First-principles data

Calculations on a neutral N interstitial in Ba6In2O [P21/c] (36-atom cell) with r²SCAN yield a density of states within about 0.4 eV of the Fermi energy of 0.907 states/eV per atom.

Calculations on an Al-for-As substitution (next to 3 Pd and 6 Zr) in PdZrAs [No. 157] (substituted fraction x = 1/9) with GGA-PBEsol (remark: doubtful: the average over energy may be far from the value at the Fermi level itself, and can even change the other way) yield a density of states within about 0.4 eV of the Fermi energy of 0.567 states/eV per atom.

With GGA-PBEsol, we obtain for the neutral Fe vacancy in Fe₂Y₃Ge₇ [No. 10] (cell size N_atoms = 24) a density of states within about 0.4 eV of the Fermi energy of 0.586 states/eV per atom.

Calculations on a Ru-for-Ti substitution in AlB2-type TiB₂ (substituted fraction x = 1/8) with HSEsol yield a density of states within about 0.4 eV of the Fermi energy of 0.199 states/eV per atom.

With r2SCAN+rVV10, we obtain for a neutral Ga antisite on the Ag site in GaAgSc₂ [No. 225] (cell size N_atoms = 32) a density of states within about 0.4 eV of the Fermi energy of 0.689 states/eV per atom.

Calculations on Co substituting for Ni in YNi4Zn8 [C2/m] (1 in 8) with r2SCAN+rVV10 yield a density of states within about 0.4 eV of the Fermi energy of 0.528 states/eV per atom.

Calculations on a P-for-C substitution (next to 6 Ti) in Ti₃ZrC₂ [No. 164] (substituted fraction x = 1/12) with r²SCAN yield a density of states within about 0.4 eV of the Fermi energy of 0.719 states/eV per atom.

With GGA-PBEsol, we obtain for Mn substituting for Ti (site 1 of 2) in ZrTi2N3 [P-3m1] (25% Mn) a density of states within about 0.4 eV of the Fermi energy of 0.495 states/eV per atom, a spin polarisation near the Fermi level of -22.78 %, a cell spin magnetic moment of 1.345 μ_B and a maximum local spin moment of 1.347 μ_B.

Calculations on TiVCN [No. 160] with HSE yield a density of states within about 0.4 eV of the Fermi energy of 0.379 states/eV per atom.

With GGA-PBEsol, we obtain for Cd substituting for Zn in Y2Co2Zn [P4/mbm] (1 in 6) a density of states within about 0.4 eV of the Fermi energy of 0.942 states/eV per atom and a spin polarisation near the Fermi level of -2.51 %.

With SOGGA, we obtain for a neutral Hf interstitial in VHf₂Ba₃O₉ [No. 164] (cell size N_atoms = 30) (remark: doubtful) a density of states within about 0.4 eV of the Fermi energy of 0.209 states/eV per atom.

With SOGGA, we obtain for orthorhombic TiNiSi [Pnma] a density of states within about 0.4 eV of the Fermi energy of 0.542 states/eV per atom.

Calculations on a Zn-for-Fe substitution in FeMo₂B₂ [No. 127] (substituted fraction x = 1/6) with PBEsol+SOC yield a density of states within about 0.4 eV of the Fermi energy of 0.562 states/eV per atom, a cell spin magnetic moment of 8.596 μ_B, a maximum local spin moment of 1.656 μ_B and a max. abs. orbital moment on a single atom of 0.051 μ_B.

With GGA-PBEsol, we obtain for a Te-for-S substitution in TiS [No. 187] (substituted fraction x = 1/27) a density of states within about 0.4 eV of the Fermi energy of 0.331 states/eV per atom.

Calculations on the neutral B interstitial in Nb₃ScBa₄O₁₂ [No. 229] (cell size N_atoms = 40) with r²SCAN yield a density of states within about 0.4 eV of the Fermi energy of 0.198 states/eV per atom.

Calculations on a N-for-S substitution (site 1 of 2) in In₃Se₂S₂ [No. 160] (substituted fraction x = 1/8) with GGA-PBEsol yield a density of states within about 0.4 eV of the Fermi energy of 0.253 states/eV per atom.

With GGA-PBEsol, we obtain for a Cd-for-Zn substitution in ZnNiPd₂Sc₄ [No. 166] (substituted fraction x = 1/4) a density of states within about 0.4 eV of the Fermi energy of 0.747 states/eV per atom.

Calculations on a neutral Zr antisite on the Al site in AlZr₂C [No. 166] (cell size N_atoms = 28) with HSE yield a density of states within about 0.4 eV of the Fermi energy of 0.398 states/eV per atom.

Calculations on Pb substituting for As in La4BiAs2 [P21/m] (1 in 8) with BEEF-vdW yield a density of states within about 0.4 eV of the Fermi energy of 0.866 states/eV per atom.

Calculations on Au3Ag [P63/mmc] with GGA-PBEsol (remark: doubtful) yield a density of states within about 0.4 eV of the Fermi energy of 0.235 states/eV per atom.

With GGA-PBEsol, we obtain for the neutral Rh vacancy (site 1 of 3) in AlRh₄La₂Ge₃ [No. 115] (cell size N_atoms = 30) a density of states within about 0.4 eV of the Fermi energy of 0.630 states/eV per atom.

With HISS, we obtain for a Pt-for-Al substitution (site 4 of 5) in Al₃Ti [No. 139] (4.17% Pt doping) a density of states within about 0.4 eV of the Fermi energy of 0.319 states/eV per atom.

Calculations on a Cu-for-Pt substitution (site 3 of 3) in Pt₅Rh [No. 123] (substituted fraction x = 1/45) with HSE yield a density of states within about 0.4 eV of the Fermi energy of 1.024 states/eV per atom.

With TM, we obtain for AuTi₄C₂Sb [No. 187] a density of states within about 0.4 eV of the Fermi energy of 0.648 states/eV per atom.

Calculations on a Bi-for-Cu substitution in triclinic WCuO₄ (substituted fraction x = 1/4) with GGA-PBEsol (remark: not the ground state; doubtful: two programs disagree under PBEsol) yield a density of states within about 0.4 eV of the Fermi energy of 0.168 states/eV per atom, a spin polarisation near the Fermi level of -76.54 % and a cell spin magnetic moment of 2 μ_B.

With vdW-DF2, we obtain for AuRhMg₂ [No. 123] a density of states within about 0.4 eV of the Fermi energy of 0.299 states/eV per atom.

With BEEF-vdW, we obtain for L12 Ni₃Ge (remark: doubtful: the average over energy may be far from the value at the Fermi level itself, and can even change the other way) a density of states within about 0.4 eV of the Fermi energy of 0.760 states/eV per atom.

Calculations on L12 Ni₃Si with vdW-DF3-opt2 yield a density of states within about 0.4 eV of the Fermi energy of 0.626 states/eV per atom.

With r2SCAN+SOC, we obtain for Ir₂RuNb [No. 123] a density of states within about 0.4 eV of the Fermi energy of 0.658 states/eV per atom.

Calculations on a neutral N interstitial in Zr3Pt2PdZn3 [P31m] (27-atom cell) with GGA-PBEsol yield a density of states within about 0.4 eV of the Fermi energy of 0.582 states/eV per atom.

Calculations on a neutral Sn interstitial in SnCuSb [No. 156] (cell size N_atoms = 27) with HSE yield a density of states within about 0.4 eV of the Fermi energy of 0.386 states/eV per atom.

Calculations on ZnRh₅Mg₂B₂ [No. 127] with GGA-PBEsol yield a density of states within about 0.4 eV of the Fermi energy of 0.344 states/eV per atom.